First-principles data

Ti on Se's site in free-standing monolayer 2H-WSe2; HSE06 (remark: not checked against measurements); formation energy when neutral (from hcp Ti and solid Se): 2.72 eV
CH3 on S's site in free-standing monolayer 2H-MoS2; rev-vdW-DF2 (remark: the same atoms are lower as another defect; a lower bound, as the guest's own compounds aren't counted; not checked against measurements); formation energy in the neutral charge state in the Mo-rich limit, with C referenced to graphite and H to gas-phase H2: 1.78 eV; formation energy in the neutral charge state in the S-rich limit, with C referenced to graphite and H to gas-phase H2: 3.11 eV
adatom of H on free-standing monolayer WS2 (2H) under 2% biaxial compression; r2SCAN+rVV10 (remark: not checked against measurements); E^f[D^0] with H2(g) as the reservoir: 1.90 eV